Q: What does PBE give for Al2PAs [P-4m2] (sheared by +1.8% between the [100] and [001] axes)?
A: The static dielectric constant ε_0 is 11.0.

Task: estimate the PBEsol result for TaLi2PO6 [R3].
Answer: static dielectric constant ε_0 27.6

Q: What does PBEsol give for ZnO [F-43m] (remark: doubtful)?
A: The static dielectric constant ε_0 is 11.8.
In experiments on ZnO (wurtzite, P63mc), the static permittivity is 8.2 (clamped (constant strain), infrared reflectivity).

Q: What does PBEsol give for 3C-SiC (biaxially strained by +0.5% in the (001) plane)?
A: The static dielectric constant ε_0 is 10.4.
Measurements on unstrained SiC (3C, F-43m) find a static permittivity of 9.7 (298 K).